{"formula": "an antiparallel bilayer of PtSe2 in AbC AcB stacking", "case": "under a vertical pressure of 2 GPa, sites lettered from the bottom, anions in capitals", "xc": "rev-vdW-DF2", "remark": "not checked against measurements", "calculated band gap [eV]": 0.38}
{"formula": "diamond cubic Si", "sg": "Fd-3m", "case": "Al on Si's site next to interstitial Ni, charge 0, spin 1/2, about Cs symmetry, nucleus: Si with 1 Ni at 2.32 Å and 4 Si at 2.35 to 2.45 Å, 2.32 Å from the atom with the most spin", "xc": "DFT-HSE06", "spin density integrated over the atom's Voronoi cell [electrons]": 0.067, "s contribution to the site's PAW-sphere spin magnetisation [electrons]": 0.002, "integrated p spin density inside the atomic PAW sphere [electrons]": 0.031, "atomic d spin population ρd (PAW sphere) [electrons]": -0.002}
{"formula": "supported Ag_3 cluster on a single layer of WS2", "case": "non-reacted adsorption configuration", "xc": "rev-vdW-DF2", "remark": "the same calculation in r2SCAN+rVV10 missed its lab check", "energy of the heaped or upright form less the flat-lying form [eV]": -0.28}
{"formula": "reaction Cu(iPr-amd)* + O* → Cu(CH3CH(CH3)NC(CH3)NC(CH3)CH3)* + OH* on Cu(111)", "case": "iPr-amd: N,N'-diisopropylacetamidinate", "xc": "RPBE//rev-vdW-DF2", "remark": "this method puts whole depositions too far uphill", "reaction energy at infinite separation of the adsorbed species [eV]": -1.11}
{"formula": "an isolated pair of neutral C and Cs atoms", "case": "lowest electronic state found, head-on collision, by centre-of-mass energy", "xc": "scalar-relativistic r2SCAN", "remark": "not checked against measurements", "classical turning point at 1 eV [Å]": 1.785, "classical turning point at 3 eV [Å]": 1.638, "classical turning point at 10 eV [Å]": 1.415, "classical turning point at 30 eV [Å]": 1.185, "classical turning point at 100 eV [Å]": 0.914, "classical turning point at 300 eV [Å]": 0.661}
{"formula": "c-indium oxide", "case": "N replacing O, charge -1, C1 symmetry, local vibrational mode: the only one, mainly a stretch of In-N", "xc": "DFT-r2SCAN", "proportion of the vibrational mode's kinetic energy localised on the nitrogen of the defect": 0.85, "fraction of the mode's kinetic energy on one In atom 2.10 Å from the defect N atom": 0.02, "angular deviation from ⟨111⟩ of the motion of the nitrogen atom in the defect [degrees]": 20}
{"formula": "gaseous octafluorocyclobutane (C4F8)", "case": "F atom (bonded to C; one of 8 alike), isolated molecule", "xc": "RPBE ΔSCF on r2SCAN+rVV10 geometries", "vacuum-referenced F 1s core-level binding energy calibrated against one experimental peak [eV]": 694.49, "F 1s binding energy minus that of F bonded to H in gaseous HF [eV]": 0.18}
{"formula": "the reaction Mo(CH2CHCH2)Cp(CO)2* + O* → Mo(CH2CHCH2)(CO)2* + cyclo[CH(O)CHCHCHCH]* on Mo(321)", "xc": "rev-vdW-DF2", "remark": "this method missed its lab check; the barrier may be far too high, as the path may not begin at the reactant's lowest pose; only an estimate, as no saddle converged", "activation energy relative to the separately adsorbed reactants [eV]": 4.03}
{"formula": "shorted FeCAP made of (001)-oriented Pca21 Hf0.5Zr0.5O2 and W(110) electrodes", "case": "single-domain ordered alloy film of 8 cation planes, atomically sharp contacts to bcc tungsten strained to match it, P with respect to cubic fluorite, 1/2 additional hydrogen per outermost cation at the upper contact, polarized toward the lower contact", "xc": "PBEsol on r2SCAN+rVV10 geometries", "remark": "not checked against measurements; includes any change in the interface's reconstruction", "energy change from the stoichiometric interface (relative to H2 at 0 K, uncorrected) [eV per H added]": -0.48}
{"formula": "loss of O⁻ from gaseous CrO2Br⁻ to give CrOBr", "xc": "ωB97M-V//ωB97X-D3(BJ)", "remark": "not checked against measurements; unsure, as CCSD(T) disagrees; the double hybrid and the other functionals disagree", "ΔE_diss(0 K) [eV]": 6.40}
{"formula": "gallium zinc oxide (amorphous, 1 Ga per 1 Zn)", "case": "O atom (neighbours Ga at 1.83 Å (which has 4 O), Ga at 1.91 Å (3 O), Zn at 1.95 Å (4 O); 2.62 Å from the defect) at interstitial H (charge -1; as H on metal; nearest metals Ga at 1.6 Å, Zn at 2.4 Å, Ga at 3.0 Å, Ga at 3.2 Å and Zn at 3.3 Å)", "xc": "HSE06 ΔSCF on r2SCAN geometries", "remark": "not checked against measurements; a learned potential made the glass; usually not the lowest form at this charge; without the cell's charged background, about 0.2 eV higher per unit of positive charge", "ΔEB(O 1s) with respect to the pristine-film O average [eV]": 0.03}
{"formula": "the reaction Ru(tmm)(CO)2* → Ru(CO)2* + tmm* on Ru(10-15)", "case": "tmm: trimethylenemethane", "xc": "harmonic transition-state theory on optB88-vdW//rev-vdW-DF2", "remark": "the same calculation in rev-vdW-DF2 missed its lab check on barriers; the saddle is mainly another motion than the bond's breaking", "decadic logarithm of the forward rate coefficient in s⁻¹ at 200 °C": 10.2, "decadic logarithm of the forward rate coefficient in s⁻¹ at 300 °C": 10.7, "decadic logarithm of the forward rate coefficient in s⁻¹ at 400 °C": 11.1, "common logarithm of the rate constant of the back reaction in s⁻¹ per site, at 300 °C and unit coverages": 8.8}
{"formula": "monoclinic gallium oxide", "case": "N replacing O, 1×10²⁰ cm⁻³ defects in charge state -1 on the threefold O site adjoining two tetrahedrally coordinated Ga, excluding scattering by free carriers", "xc": "HSE06 (partly with r2SCAN force constants) + T-matrix and Boltzmann transport", "remark": "the same calculation in r2SCAN missed its lab check on dopants that give free carriers; the defect's scattering is probably a little low", "mean phonon-defect scattering rate τ⁻¹ at a frequency of 1.5 THz [ns⁻¹]": 0.25, "mean phonon-defect scattering rate τ⁻¹ at a frequency of 2 THz [ns⁻¹]": 1.4, "mean phonon-defect scattering rate τ⁻¹ at a frequency of 3 THz [ns⁻¹]": 4.5, "mean phonon-defect scattering rate τ⁻¹ at a frequency of 4 THz [ns⁻¹]": 22, "mean phonon-defect scattering rate τ⁻¹ at a frequency of 6 THz [ns⁻¹]": 36}
{"formula": "gas-phase ion-pair formation e⁻ + LaHEt2 → LaEt2⁺ + H⁻ + e⁻", "xc": "PBE0-D3(BJ)//ωB97X-D3(BJ)", "remark": "not checked against measurements", "Eth (thermochemical, 0 K) [eV]": 6.92}
{"formula": "F⁻-induced Si–Ge bond scission in the SiGe model cluster SiH(GeH3)(OH)-GeH3 in water", "case": "explicit solvation by 3 further H2O, 1 mol dm⁻³ etchant, by an associative mechanism", "xc": "ωB97M-V/SMD//B3LYP-D4", "remark": "this method missed its lab check", "product complex (PC) electronic energy relative to infinitely separated reactants [kJ mol⁻¹]": -109.5}
{"formula": "perovskite SrTiO3", "case": "stress-free, space group Cc, pseudocubic axes a ≤ b ≤ c, single domain at 0 K and fixed strain", "xc": "r2SCAN+rVV10 with PBEsol's Born charges and ε∞", "remark": "this method missed its lab check; functionals disagree on whether it's polar; the soft mode is very sensitive to the pseudopotentials; the cell is polar, so this may be a frozen ferroelectric's response; its symmetry isn't settled; omits the quantum motion that keeps real SrTiO3 non-polar", "static dielectric constant along a": 453, "zero-frequency dielectric constant for E ∥ b": 750, "c-axis static κ": 750}
{"formula": "the gas-phase ion-pair formation e⁻ + AcOMe → CH3CO⁺ + OCH3⁻ + e⁻", "case": "parent molecule: methyl acetate", "xc": "B2GP-PLYP-D3(BJ)//ωB97X-D3(BJ)", "remark": "not checked against measurements", "Eth (thermochemical, 0 K) [eV]": 9.61}
{"formula": "indium zinc oxide (amorphous, 1 In per 1 Zn)", "case": "Zn atom (bonded to 5 O at 1.96 to 2.25 Å), sample 3, generated by quenching, no defect introduced", "xc": "LAK on r2SCAN geometries", "remark": "such values missed their lab check; a learned potential made the glass", "QCC C_Q for Zn-67 [MHz]": -17.5}
{"formula": "Mo_Ti substitutional defect in amorphous TiB2", "case": "site-averaged", "xc": "PBEsol on r2SCAN geometries", "remark": "not checked against measurements; a learned potential made the glass; some hops differ from the host atom's; sites were chosen for an easy hop of the host's atom", "binding energy to a neighboring Ti vacancy (positive = attractive) [eV]": 0.03, "activation energy of the vacancy hop relative to that of Ti itself (difference in barriers minus vacancy binding) [eV]": 0.67}
{"formula": "interstitial H near SiO2 on Si-strained Si0.5Ge0.5(001)", "case": "1.8 Å deep in the amorphous SiO2 measured from interface #1, number of Si bonds 1 for charge +1 e and 1 for charge -1 e", "xc": "TASK", "remark": "one site in one model; the same calculation in HSE06 missed its lab check", "trap energy ET − EV for the 0/-1 transition, with respect to the Si0.5Ge0.5 valence band [eV]": 0.15}
{"formula": "Cl-doped Σ7 (321)[-111] symmetric tilt grain boundary in fcc Rh", "case": "X_Rh substitutional at the GB, distance to GB plane 0.5 Å, one X atom per 0.81 nm²", "xc": "DFT-r2SCAN", "remark": "this method missed its lab check", "impurity segregation energy with respect to the substitutional position in bulk Rh (negative = attractive) [eV]": -1.33}
{"formula": "ReAl6", "sg": "Cmcm, No. 63", "case": "rhenium-on-aluminum-site plus aluminum monovacancy pair", "xc": "RPBE", "remark": "the same calculation in r2SCAN missed its lab check on diffusion in compounds", "effective defect formation energy in the stoichiometric compound at 300 °C [eV]": 2.91}
{"formula": "amorphous TiO2 with 4.1 OH per nm²", "case": "reaction O-H* + Hf(NMe2)4 → O-Hf(NMe2)3* + HNMe2 (Hf(NMe2)4 = tetrakis(dimethylamido)hafnium) at a full inhibitor layer of pyridine (bound by pyridine + H* → C5H6N*; 1.4 per nm²), less one molecule per cell,, 1.46 nm² cell", "xc": "r2SCAN+rVV10", "remark": "not checked against measurements; from a constrained structure, not a true saddle; one patch of a glass that a learned potential made", "ETS − E(separated reactants) [eV]": -2.27, "activation barrier from the adsorbed state [eV]": 0.04, "ETS(inhibited) − ETS(uninhibited), each at its best site [eV]": -0.08}
{"formula": "rock-salt MgO with 2 Be for Mg in 16 formula units", "case": "one quasi-random cell, (001) film at 0% biaxial strain, space group Cm", "xc": "r2SCAN+rVV10", "remark": "not checked against measurements", "average Be–ligand bond length [Å]": 1.627, "min. Be bond length [Å]": 1.595, "Be effective coordination number": 3, "maximum deviation of beryllium from its ideal crystallographic position [Å]": 0.78, "average Mg–ligand bond length [Å]": 2.083, "min. Mg bond length [Å]": 1.988}
{"formula": "Al2O3 (alumina)", "case": "O knock-on, structure: corundum, PKA coordination: 4 Al, cell: 190 atoms, temperature: 0 K, recoil angle to a bond axis: ~3° (toward that neighbor), angle from head-on to a bonded neighbor: 3°, angle to c axis: 120°, impact parameter: 0.1 Å (Al atom 1.9 Å ahead)", "xc": "r2SCAN molecular dynamics", "remark": "this method missed its lab check in oxides; from the kinematics of one head-on collision with a free atom", "threshold Xe ion energy for any lasting displacement damage [eV]": 106, "minimum incident electron energy to transfer the threshold displacement energy (any surviving defect) [keV]": 242}
{"formula": "SH(g) + e⁻ → S(g) + H⁻(g)", "xc": "ωB97M-V//ωB97X-D3(BJ)", "remark": "not checked against measurements", "Eth (thermochemical, 0 K) [eV]": 2.91}
{"formula": "a free-standing (01-11) film of 6 cation layers cut from hexagonal (P-3m1) La2O3", "case": "indexed on a 3.9 × 3.9 × 6.1 Å cell, 2×1 cell, with 1 H2O taken up on each face per 55 Å² cell", "xc": "PBEsol on r2SCAN+rVV10 geometries", "remark": "the same calculation in r2SCAN+rVV10 missed its lab check", "surface energy (mean of both faces, relative to the crystal and free H2O at 0 K) [J/m2]": 0.26, "E_ads per H2O on the clean slab (negative if exothermic) [eV]": -1.575}
{"formula": "w-Al0.75Sc0.25N:Ga with Ga at 8.33% of cation sites", "case": "(0001)-oriented film at +3% biaxial strain, single Al32Sc12Ga4N48 special quasirandom structure, monodomain", "xc": "DFT-PBEsol", "remark": "not checked against measurements", "stress-form piezoelectric constant (e33) [C m⁻²]": 3.29, "stress-form piezoelectric constant (e31) [C m⁻²]": -0.65, "stress-form piezoelectric constant (e15) [C m⁻²]": -0.11, "effective thin-film piezoelectric coefficient e31,f [C m⁻²]": -3.18}
{"formula": "non-crystalline SiCN hydrogenated to 39 at.% H (cell formula Si36N22C28H54)", "case": "one H2 molecule, guest stationary in the most stable position of one cell, its centre 2.32 Å from the nearest atom of the empty glass, nearest guest–host pair H–H at 2.29 Å", "xc": "r2SCAN+rVV10", "remark": "the glass is a bond-switching model", "highest harmonic frequency from the guest-only partial Hessian [cm⁻¹]": 4330, "ω_harm of the guest (2nd highest mode, fixed host) [cm⁻¹]": 310, "harmonic vibrational frequency of the guest's 3rd highest mode with the glass atoms frozen [cm⁻¹]": 280, "4th highest harmonic frequency of the guest (host atoms fixed) [cm⁻¹]": 250, "5th highest harmonic frequency of the guest (host atoms fixed) [cm⁻¹]": 210}
{"formula": "antimony–tantalum neutral-atom pair in isolation", "case": "lowest-lying state found, unrestricted orbitals", "xc": "scalar-relativistic r2SCAN", "mean-square total spin ⟨S²⟩ at a distance of 0.4 Å": 6.01, "mean-square total spin ⟨S²⟩ at a distance of 0.45 Å": 2.00, "mean-square total spin ⟨S²⟩ at a distance of 0.5 Å": 0.79, "mean-square total spin ⟨S²⟩ at a distance of 0.6 Å": 0.00, "mean-square total spin ⟨S²⟩ at a distance of 0.7 Å": 0.00, "mean-square total spin ⟨S²⟩ at a distance of 0.8 Å": 0.00}
{"formula": "gas-phase reaction cod → cyclo[CH2CH2CHCHCH2CHCHCH] + H", "case": "cod: 1,5-cyclooctadiene", "xc": "a collision-limit estimate on PBE0-D3(BJ) with Lindemann falloff", "remark": "not checked against measurements", "common logarithm of an upper bound to k in s⁻¹ at 300 °C, N2 bath gas at 100 Pa": -13.3}
{"formula": "Si4O5N2 on Si(001)", "case": "Si dangling bond (backed by three Si, a model of the Pb1 centre) near the interface, 1.1 Å into the Si from interface 2", "xc": "DFT-HSE06", "remark": "one site in one model", "net spin magnetic moment in charge state +1 [μB]": 0.00, "length of the shortest bond formed by the Si atom, with Si, in the +1 charge state [Å]": 2.273, "intrinsic atomic orbital (IAO) partial charge of Si in charge state +1 [e]": 0.18}